First-principles data

rhombohedral aluminum fluoride, Cr substituting for Al by r2SCAN → Q$_{Bader}$(Cr), q = +2 2.50 e, Q$_{Bader}$(Cr), q = +1 2.37 e, Q$_{Bader}$(Cr), q = 0 2.11 e, Q$_{Bader}$(Cr), q = -1 1.63 e
Cr on Se's site in free-standing monolayer 2H-WSe2 by HSE06 (remark: such sites, shapes and spins missed their lab check) → Bader (QTAIM) charge of the Cr atom, q = -1 0.61 e